Simulation summary

1. Ru2PdNiSi4 (ruthenium palladium nickel silicide) (Pm, no. 6): GGA-PBEsol DOS within ~0.4 eV of EF 0.317 states/eV per atom
2. In5SnSe6 (Cm), far pair: HSE (remark: doubtful: the average over energy may be far from the value at the Fermi level itself, and can even change the other way) DOS within ~0.4 eV of EF 0.109 states/eV per atom